{"formula": "TbBiSe₃", "sg": "R3m, #160", "xc": "r2SCAN+D4", "shear modulus [GPa]": 19, "Young's modulus [GPa]": 47}
{"formula": "CdInF₅", "sg": "C2/c, #15", "xc": "r2SCAN", "shear modulus [GPa]": 22, "Young's modulus [GPa]": 60}
{"formula": "La₂Rh₃Sn₅", "sg": "Ibam, #72", "xc": "r2SCAN+rVV10", "shear modulus [GPa]": 40, "Young's modulus [GPa]": 106}
{"formula": "Pr2Pt4Zn3", "sg": "Cmce", "xc": "r2SCAN+rVV10", "shear modulus [GPa]": 39, "Young's modulus [GPa]": 107}
{"formula": "BaCu2V2O8", "sg": "I-42d", "xc": "r2SCAN+U", "shear modulus [GPa]": 39, "Young's modulus [GPa]": 98}
{"formula": "ZrTiAs₂", "sg": "P4/mmm, #123", "xc": "r2SCAN", "shear modulus [GPa]": 68, "Young's modulus [GPa]": 170}
{"formula": "Mn₂Fe₃W(PO₄)₆", "sg": "R3, #146", "xc": "r2SCAN+U", "shear modulus [GPa]": 56, "Young's modulus [GPa]": 148}
{"formula": "monazite-type SrCrO₄", "xc": "r2SCAN", "shear modulus [GPa]": 29, "Young's modulus [GPa]": 74}
{"formula": "MgHg₃S₄", "sg": "I4̄2m, #121", "xc": "r2SCAN+rVV10", "shear modulus [GPa]": 15, "Young's modulus [GPa]": 40}
{"formula": "WNiB2", "sg": "Pnma", "xc": "r2SCAN", "shear modulus [GPa]": 169, "Young's modulus [GPa]": 432}
{"formula": "SrFe₂(PO₄)₂", "sg": "P2₁/c, #14", "xc": "r2SCAN+U", "shear modulus [GPa]": 45, "Young's modulus [GPa]": 114}
{"formula": "PrAuZn", "sg": "Pnma, #62", "xc": "r2SCAN+rVV10", "shear modulus [GPa]": 22, "Young's modulus [GPa]": 61}
{"formula": "ZrAsTe", "sg": "Immm", "xc": "r2SCAN+rVV10", "shear modulus [GPa]": 48, "Young's modulus [GPa]": 117}
{"formula": "GdNi₃", "sg": "R3̄m, #166", "xc": "r2SCAN", "shear modulus [GPa]": 58, "Young's modulus [GPa]": 154}
{"formula": "Ca2SeS", "sg": "R-3m", "xc": "r2SCAN+rVV10", "shear modulus [GPa]": 41, "Young's modulus [GPa]": 99}
{"formula": "Zr₇MoO₁₆", "sg": "P1, #1", "xc": "r2SCAN", "shear modulus [GPa]": 107, "Young's modulus [GPa]": 275}
{"formula": "Ti₄SnSb", "sg": "P6̄m2, #187", "xc": "r2SCAN", "shear modulus [GPa]": 51, "Young's modulus [GPa]": 133}
{"formula": "Sr2Ga2O5", "sg": "Pbca", "xc": "r2SCAN", "shear modulus [GPa]": 45, "Young's modulus [GPa]": 113}
{"formula": "PdCuGe24Si32P6", "sg": "P1", "xc": "r2SCAN", "shear modulus [GPa]": 56, "Young's modulus [GPa]": 139}
{"formula": "Ba₂YAg₅S₆", "sg": "C2/m, #12", "xc": "r2SCAN", "shear modulus [GPa]": 23, "Young's modulus [GPa]": 62}
{"formula": "ThCo₃Si₂", "sg": "P6/mmm, #191", "xc": "r2SCAN", "shear modulus [GPa]": 85, "Young's modulus [GPa]": 218}
{"formula": "V3Co", "sg": "Pm-3n", "xc": "r2SCAN", "shear modulus [GPa]": 120, "Young's modulus [GPa]": 307}
{"formula": "Pd₇Au", "sg": "Fm3̄m, #225", "xc": "r2SCAN", "shear modulus [GPa]": 54, "Young's modulus [GPa]": 146}
{"formula": "Ti₂TcSi₆", "sg": "C222, #21", "xc": "r2SCAN", "shear modulus [GPa]": 144, "Young's modulus [GPa]": 339}